First-principles data

Q: What does r2SCAN meta-GGA give for the 6 Ga atoms in non-crystalline In–Ga–Zn oxide with [In]:[Ga]:[Zn] = 5:1:6 (quenched, defect-free, sample ID 5) (remark: not checked against measurements; a learned potential made the glass)?
A: The initial-state σ(ΔE$_{B}$) of Ga 1s across atoms is 0.29 eV, the minimum initial-state Ga 1s binding energy shift relative to the mean is -0.33 eV and the ΔBE_max(Ga 1s) (initial-state approximation, referenced to the site average) is 0.39 eV.

Q: What does r2SCAN meta-GGA give for the 12 Ga atoms in non-crystalline In–Ga–Zn oxide with [In]:[Ga]:[Zn] = 4:1:1 (quenched, defect-free, sample ID 7) (remark: not checked against measurements; a learned potential made the glass)?
A: The initial-state σ(ΔE$_{B}$) of Ga 1s across atoms is 0.21 eV, the minimum initial-state Ga 1s binding energy shift relative to the mean is -0.35 eV and the ΔBE_max(Ga 1s) (initial-state approximation, referenced to the site average) is 0.46 eV.

Q: What does r2SCAN meta-GGA give for the 14 Ga atoms in non-crystalline In–Ga–Zn oxide with [In]:[Ga]:[Zn] = 3:1:1 (quenched, defect-free, sample ID 7) (remark: not checked against measurements; a learned potential made the glass)?
A: The initial-state σ(ΔE$_{B}$) of Ga 1s across atoms is 0.18 eV, the minimum initial-state Ga 1s binding energy shift relative to the mean is -0.35 eV and the ΔBE_max(Ga 1s) (initial-state approximation, referenced to the site average) is 0.21 eV.